Crystal & Symmetry & Method & Remark & Energy of mixing from InAl2P2As and InGa2P2As in the Imm2 structure [meV/atom] \\
\hline
In2Al3GaP4As2 & C2 & optB88-vdW & doubtful: it includes the strain energy of another functional's geometry & 4.337 \\